First-principles data

With r²SCAN+rVV10//rev-vdW-DF2, we obtain for the elementary step HCOOH* → CHOH* + O* over Ru(10-15) in the presence of 1.8 adsorbed PhEt molecules per nm² (1.69 nm² cell, PhEt: ethylbenzene) (remark: the same calculation in rev-vdW-DF2 missed its lab check on clean surfaces' barriers) a reverse activation barrier from the separately adsorbed products of 1.52 eV.

Calculations on the reaction SiH4* → SiH3* + H* on Si-terminated PtSi(011) (axes b < a < c) precovered with 3.8 CH3 per nm² (supercell area of 1.58 nm²) with RPBE//rev-vdW-DF2 yield a reverse activation barrier from the separately adsorbed products of 1.95 eV and an energy of the transition state relative to the gas-phase reactant of 0.91 eV.

Calculations on the reaction SiHCl3* → SiHCl2* + Cl* on Ru/Si-terminated CsCl-type RuSi(110) precovered with 2.1 tmm per nm² (0.97 nm² cell, tmm: trimethylenemethane) with rev-vdW-DF2 (remark: this method missed its lab check on clean surfaces' barriers) yield a reverse activation barrier from the separately adsorbed products of 1.85 eV and an energy of the transition state relative to the gas-phase reactant of 0.14 eV.

With r²SCAN+rVV10//rev-vdW-DF2, we obtain for the dissociation of adsorbed SiH3CH3 into adsorbed SiH2CH3 and H on the I-covered, Si-terminated NbSi2(10-12) surface (5.2 I nm⁻²) (supercell area of 1.53 nm²) (remark: the same calculation in rev-vdW-DF2 missed its lab check on clean surfaces' barriers; the layer rearranges into a higher form than its reference, and a lower one may exist; the surface itself rearranges) a reverse activation barrier from the separately adsorbed products of 0.57 eV.